PBEsol run on hexagonal GaN, neutral gallium vacancy, 36-atom cell finished: mean outward NN displacement Δr around the defect = 0.180 Å, largest displacement of a host atom = 0.218 Å
PBEsol run on trigonal InGaN₂ (P3m1, no. 156), neutral nitrogen vacancy (next to 1 Ga and 3 In), 36-atom cell finished: mean outward NN displacement Δr around the defect = -0.081 Å, largest displacement of a host atom = 0.166 Å
PBEsol run on cubic Ti₄C₃N (Pm-3m, no. 221), neutral titanium vacancy (next to 4 C and 2 N), 32-atom cell finished: mean outward NN displacement Δr around the defect = 0.066 Å, largest displacement of a host atom = 0.094 Å
r²SCAN run on Zr3TiC4 (Pm-3m), neutral Ti-on-Zr antisite, 32-atom cell finished: mean outward NN displacement Δr around the defect = -0.051 Å, largest displacement of a host atom = 0.052 Å
rev-vdW-DF2 run on WMo3Te8 (P-6m2), neutral Te vacancy (site 4 of 4), 36-atom cell finished: mean outward NN displacement Δr around the defect = -0.235 Å, largest displacement of a host atom = 0.272 Å
PBE+D3(BJ) run on monoclinic In₂SeS (Cm, no. 8), neutral sulfur-on-selenium antisite defect (site 2 of 3), 36-atom cell finished: mean outward NN displacement Δr around the defect = -0.036 Å, largest displacement of a host atom = 0.040 Å
LDA run on A15 V₃Ge (Pm-3n, no. 223), neutral germanium-on-vanadium antisite defect, 32-atom cell finished: mean outward NN displacement Δr around the defect = 0.045 Å, largest displacement of a host atom = 0.109 Å
r²SCAN run on orthorhombic TiTaMo₂Si₈ (C222, no. 21), neutral molybdenum vacancy, 24-atom cell finished: mean outward NN displacement Δr around the defect = -0.039 Å, largest displacement of a host atom = 0.186 Å
PBEsol run on La4Sb3 (I-43d), neutral Sb vacancy, 28-atom cell finished: mean outward NN displacement Δr around the defect = 0.033 Å, largest displacement of a host atom = 0.090 Å
PBE run on orthorhombic Sn₃GeO₈ (Cmmm, no. 65), neutral tin vacancy (site 1 of 2), 24-atom cell finished: mean outward NN displacement Δr around the defect = 0.078 Å, largest displacement of a host atom = 0.117 Å
LDA run on monoclinic La₃LuO₆ (Cm, no. 8), neutral lanthanum vacancy (site 3 of 3), 30-atom cell finished: mean outward NN displacement Δr around the defect = 0.153 Å, largest displacement of a host atom = 0.589 Å
PBEsol run on Mg2Zn3S5 (Cm), neutral Zn vacancy (site 2 of 3), 30-atom cell finished: mean outward NN displacement Δr around the defect = -0.022 Å, largest displacement of a host atom = 0.082 Å
r²SCAN run on cubic Li₃TlTe₃ (Pm-3m, no. 221), neutral thallium vacancy, 28-atom cell finished: mean outward NN displacement Δr around the defect = 0.042 Å, largest displacement of a host atom = 0.043 Å
PBEsol run on tausonite (SrTiO₃), neutral titanium vacancy, 35-atom cell finished: mean outward NN displacement Δr around the defect = 0.124 Å, largest displacement of a host atom = 0.207 Å
PBEsol run on rhombohedral LiAl (R-3m, no. 166), neutral lithium-on-aluminum antisite defect, under +2% of biaxial strain in the (111) plane, 32-atom cell finished: mean outward NN displacement Δr around the defect = -0.048 Å, largest displacement of a host atom = 0.080 Å
PBEsol run on rhombohedral ScInAl₂O₆ (R3, no. 146), neutral scandium vacancy, 40-atom cell finished: mean outward NN displacement Δr around the defect = 0.155 Å, largest displacement of a host atom = 0.472 Å
r²SCAN run on pyrite-type OsSe₂, neutral osmium vacancy, 24-atom cell finished: mean outward NN displacement Δr around the defect = 0.041 Å, largest displacement of a host atom = 0.044 Å
r²SCAN run on trigonal SrAl₂Si₂ (P-3m1, no. 164), neutral silicon-on-aluminum antisite defect, 30-atom cell finished: mean outward NN displacement Δr around the defect = -0.092 Å, largest displacement of a host atom = 0.160 Å
PBE run on trigonal SnSi₅C₆ (P3m1, no. 156), neutral silicon vacancy (site 5 of 5), 36-atom cell finished: mean outward NN displacement Δr around the defect = 0.265 Å, largest displacement of a host atom = 0.294 Å
r²SCAN run on cubic LiIn (Pm-3m, no. 221), neutral lithium-on-indium antisite defect, 32-atom cell finished: mean outward NN displacement Δr around the defect = 0.004 Å, largest displacement of a host atom = 0.042 Å
PBEsol run on Rh2CoNiAl4 (P4/mmm), neutral Al vacancy, 32-atom cell finished: mean outward NN displacement Δr around the defect = 0.009 Å, largest displacement of a host atom = 0.079 Å
PBEsol run on rhombohedral RuCoSi₂Sb₂ (R3m, no. 160), neutral ruthenium-on-antimony antisite defect (next to 1 Co, 3 Ru and 6 Si), 24-atom cell finished: mean outward NN displacement Δr around the defect = -0.111 Å, largest displacement of a host atom = 0.220 Å
PBEsol run on rhombohedral PbGeO₃ (R-3c, no. 167), neutral germanium vacancy, 40-atom cell finished: mean outward NN displacement Δr around the defect = 0.140 Å, largest displacement of a host atom = 0.457 Å
PBEsol run on hexagonal WMoN₂ (P6₃/mmc, no. 194), neutral nitrogen vacancy, 32-atom cell finished: mean outward NN displacement Δr around the defect = -0.015 Å, largest displacement of a host atom = 0.073 Å